{"formula": "clean Ru(0001)", "case": "reaction ethanedithiol → C2H5S2* + H* (by S-H scission; ethanedithiol = 1,2-ethanedithiol), supercell area of 1.01 nm²", "xc": "RPBE//r2SCAN+rVV10", "remark": "not checked against measurements", "ΔE_rxn (separated reactants → adsorbed products, surface annealed) [eV]": -2.30}
{"formula": "splitting of CHC(C)CH* into co-products CHCC* and CH* on the (111) face of molybdenum", "xc": "rev-vdW-DF2", "remark": "not checked against measurements", "reaction energy for separately adsorbed reactants and products [eV]": -0.22}